{"compound": "amorphous SiO₂ film surface with an areal OH density of 4.1/nm²", "system": "reaction O-H* + WF6 → O-WF5* + HF at a full inhibitor layer of acetic acid (bound by AcOH + OH* → C2H3O2* + H2O; 3.4 per nm²), 1.45 nm² cell, gas at 10 Pa", "method": "transition-state theory on r²SCAN+rVV10", "remark": "not checked against measurements; one patch of a glass that a learned potential made; the slab has a lower form; with estimated vibrations", "log10 of the site-normalized net reaction rate in s⁻¹ at 250 °C, with competing channels neglected": -14.9, "log10 of the site-normalized net reaction rate in s⁻¹ at 400 °C, with competing channels neglected": -11.8, "log10 of the site-normalized net reaction rate in s⁻¹ at 550 °C, with competing channels neglected": -9.8}